* double perovskite Ca2FeOsO6 (space group P21/c), Nb substituting for Os, 1 in 4: r²SCAN (remark: doubtful) total magnetic moment per cell 11 μB, highest spin magnetic moment among all atomic sites 4.019 μB
* Rb2OsO2F4 (space group C2/m), neutral vacant Os site, simulation box of 36 atoms: r²SCAN+D3(BJ)-ATM (remark: doubtful) total magnetic moment per cell 0.000 μB
* YCoF5 (space group C2/c), S substituting for F (2-fold site), 1 in 20: GGA-PBEsol total magnetic moment per cell 13 μB, highest spin magnetic moment among all atomic sites 2.633 μB
* In3Al2N5 (space group I-4m2), neutral vacant Al site, simulation box of 50 atoms: LDA total magnetic moment per cell 3 μB, highest spin magnetic moment among all atomic sites 0.640 μB
* RbMgIrCl6 (space group P312), neutral interstitial F atom, simulation box of 27 atoms: LDA total magnetic moment per cell 0.998 μB, highest spin magnetic moment among all atomic sites 0.251 μB
* SrVP2O8 (space group C2/m), neutral Sr vacancy, 48-atom cell: r²SCAN total magnetic moment per cell 2 μB, highest spin magnetic moment among all atomic sites 0.851 μB
* scheelite-type barium tungsten oxide (space group I41/a), substitutional Sc impurity at the Ba site, 1 out of 8: optB88-vdW total magnetic moment per cell 1 μB, highest spin magnetic moment among all atomic sites 0.367 μB
* PbTiO3 (lead(II) titanate) (space group C2/c), substitutional P impurity at the O site (site 2 of 3), 1 out of 24: r²SCAN total magnetic moment per cell 1 μB, highest spin magnetic moment among all atomic sites 0.454 μB
* bandylite (H4CuBO4Cl), neutral Cl-on-Cu antisite defect, simulation box of 44 atoms: PBEsol+SOC (remark: doubtful) total magnetic moment per cell 3.995 μB
* NaNiO6I (space group P312), neutral Ni interstitial, simulation box of 27 atoms: PBEsol+SOC total magnetic moment per cell 3.999 μB, highest spin magnetic moment among all atomic sites 0.810 μB, maximum absolute site-resolved orbital moment m_orb 0.067 μB
* NaCaYF6 (space group P3), neutral vacant F site (next to 1 Ca, 8 F, 1 Na and 2 Y), simulation box of 27 atoms: r²SCAN total magnetic moment per cell 1 μB, highest spin magnetic moment among all atomic sites 0.170 μB
* Na2Li2RuO4 (space group C2/m), substitutional Pb impurity at the Li site, 1 out of 6: r²SCAN+rVV10 (remark: not the ground state) total magnetic moment per cell 5 μB, highest spin magnetic moment among all atomic sites 1.245 μB